Task: estimate the RPBE result for P on Si's site near Si on Nb's site in NbSi2 (P6222) (remark: not checked against measurements).
Answer: formation energy relative to that of off-center P on Nb's site -0.06 eV